At the PET-OMAD-S (machine-learned potential) level, RhHf (Pmma, No. 51) (remark: doubtful: it relaxed to a cell whose proportions differ from the given one's by over 8%) shows a bulk modulus of 180 GPa. At the DFT-PBEsol level, Sn3GaIr4La2 (P-4m2, No. 115) shows a bulk modulus of 141 GPa.